Relaxed structures from a DFT study of Cd on Ga's site next to interstitial Ga in GaN (P63mc)

They can include metastable forms, forms that only their symmetry keeps from distorting, and reference structures, such as a clean host or a free molecule. Many lattices were held, and may come from another functional. Learned potentials proposed many of the starting structures, and made any amorphous part.

A supercell with the defect (1 Cd, 78 Ga and 78 N atoms, charge +1, net moment 1 μB), relaxed in HSE06:
157
Lattice="11.1438 -2.7574 5.1846 -1.592 -8.2721 10.3692 6.3679 -5.5148 -10.3692" pbc="T T T"
N 7.961 -6.435 -8.418
Ga 6.362 -7.354 -7.79
N 12.762 -7.37 -5.854
N 6.35 -7.363 -5.841
N 9.537 -7.37 -5.847
N 4.766 -4.601 -5.834
Ga 6.365 -9.192 -5.191
Ga 11.155 -6.476 -5.25
Ga 4.773 -6.437 -5.19
Ga 7.94 -6.445 -5.247
N 9.521 -9.284 -3.26
N 11.156 -6.671 -3.336
N 7.903 -6.462 -3.285
N 6.268 -3.65 -3.261
N 6.356 -9.203 -3.235
N 12.754 -9.232 -3.219
N 15.919 -9.191 -3.228
N 4.758 -6.436 -3.232
N 3.156 -3.674 -3.226
Ga 9.52 -7.471 -2.772
Ga 7.837 -4.557 -2.773
Ga 4.769 -10.117 -2.594
Ga 7.926 -10.148 -2.598
Ga 11.15 -10.124 -2.598
Ga 14.343 -10.129 -2.59
Ga 6.334 -7.371 -2.604
Ga 12.748 -7.393 -2.596
Ga 15.917 -7.355 -2.604
Ga 4.73 -4.604 -2.593
Ga 9.672 -5.439 -1.392
N 6.369 -12.866 -0.629
N 4.78 -10.118 -0.645
N 7.959 -10.105 -0.644
N 11.141 -10.094 -0.642
N 14.335 -10.119 -0.639
N 3.176 -7.358 -0.639
N 6.337 -7.369 -0.642
N 12.758 -7.372 -0.627
N 9.548 -7.3 -0.612
N 4.783 -4.602 -0.641
N 8.003 -4.618 -0.61
N 3.19 -1.837 -0.631
N 11.078 -4.631 -0.353
Ga 7.961 -11.952 0.003
Ga 14.334 -11.951 -0.005
Ga 4.779 -11.946 0.014
Ga 11.136 -11.94 -0.001
Ga 3.196 -9.197 0.003
Ga 6.356 -9.211 0.001
Ga 9.548 -9.209 -0.005
Ga 12.756 -9.216 0.002
Ga 4.749 -6.438 0.008
Ga 14.343 -6.432 0.003
Ga 3.194 -3.669 0.015
Ga 6.348 -3.666 0.001
Ga 1.595 -0.919 0.005
Ga 7.839 -6.501 0.123
Ga 11.278 -6.535 0.207
N 14.332 -11.951 1.944
N 6.387 -9.184 1.947
N 9.553 -9.178 1.935
N 6.375 -3.682 1.943
N 9.562 -14.698 1.954
N 4.778 -11.945 1.96
N 7.965 -11.946 1.956
N 11.145 -11.937 1.952
N 3.257 -9.184 1.951
N 12.742 -9.19 1.95
N 1.632 -6.38 1.96
N 4.786 -6.429 1.957
N 7.948 -6.439 2.018
N 3.204 -3.663 1.958
N 11.148 -6.467 2.082
N 9.528 -3.649 2.085
Ga 6.365 -12.87 2.573
Ga 9.56 -12.861 2.593
Ga 12.743 -12.866 2.569
Ga 4.81 -10.109 2.595
Ga 7.968 -10.102 2.577
Ga 11.146 -10.093 2.573
Ga 14.32 -10.124 2.593
Ga 6.344 -7.367 2.632
Ga 9.536 -7.374 2.649
Ga 3.191 -7.349 2.591
Ga 1.605 -4.568 2.59
Ga 4.781 -4.595 2.593
Ga 7.935 -4.594 2.649
Ga 11.149 -4.592 2.63
Ga 3.188 -1.831 2.574
Ga 6.379 -1.84 2.577
Ga 12.76 -7.379 2.656
N 6.346 -12.872 4.522
N 12.771 -12.88 4.508
N 1.584 -10.112 4.544
N 4.777 -10.101 4.547
N 7.96 -10.081 4.517
N 11.148 -10.067 4.51
N 3.179 -7.352 4.546
N 1.58 -4.605 4.541
N 4.783 -4.6 4.543
N 14.329 -15.615 4.586
N 9.569 -12.858 4.561
N 6.359 -7.353 4.568
N 9.546 -7.354 4.581
N 12.754 -7.35 4.583
N 7.955 -4.604 4.58
N 11.146 -4.594 4.571
Ga 4.751 -11.938 5.144
Ga 7.93 -11.919 5.12
Ga 11.221 -11.902 5.105
Ga 3.178 -3.705 5.147
Ga 12.729 -14.699 5.192
Ga 3.182 -9.185 5.186
Ga 6.368 -9.19 5.199
Ga 9.552 -9.196 5.194
Ga 12.74 -9.188 5.202
Ga 1.587 -6.441 5.183
Ga 4.767 -6.435 5.192
Ga 7.953 -6.44 5.21
Ga 11.146 -6.435 5.197
Ga 6.367 -3.678 5.201
Ga 9.55 -3.676 5.195
N 7.763 -11.821 7.035
N 11.455 -11.771 7.008
N 12.73 -14.7 7.145
N 3.167 -9.186 7.138
N 6.341 -9.156 7.149
N 9.556 -9.2 7.147
N 1.572 -6.457 7.136
N 4.762 -6.435 7.142
N 11.145 -6.433 7.143
N 7.964 -6.448 7.154
Cd 9.717 -12.777 7.444
Ga 12.814 -12.854 7.769
Ga 1.588 -10.11 7.787
Ga 4.759 -10.088 7.768
Ga 7.932 -10.079 7.773
Ga 11.192 -10.055 7.773
Ga -0.01 -7.361 7.79
Ga 3.173 -7.352 7.776
Ga 9.557 -7.359 7.777
Ga 6.355 -7.335 7.781
N 4.781 -10.114 9.725
N 7.955 -10.076 9.741
N 11.133 -10.121 9.73
N 9.554 -7.355 9.73
N 3.184 -7.349 9.73
N 6.36 -7.334 9.734
Ga 11.156 -11.943 10.389
Ga 3.184 -9.185 10.369
Ga 6.353 -9.16 10.366
Ga 9.563 -9.174 10.376
Ga 7.941 -11.775 10.579
N 11.139 -11.954 12.343
N 6.371 -9.189 12.312
N 9.544 -9.199 12.331
Ga 7.951 -10.065 13.027
